Calculated properties

DFT (PBEsol) predicts that MgBeCd2Te4 (space group Cm, #8) (remark: without LO-TO splitting) has a highest Γ-point phonon frequency of 435 cm⁻¹.